Simulation summary

When Lu1 O6 Sb1 Sn1 in P312, #149 is calculated with r²SCAN+D3(BJ), the formation enthalpy is -2.38 eV per atom.
We ran DFT-LDA on Fe5 Ni1 in P4/mmm, #123 ([001] axis strained uniaxially by -1.5%) (remark: not the ground state) and found that its average DOS within approximately ±0.2 eV of the Fermi level is 0.972 states/eV per atom, its degree of spin polarisation around EF is -24.00 % and its largest local spin magnetic moment μ_spin is 2.476 Bohr magnetons.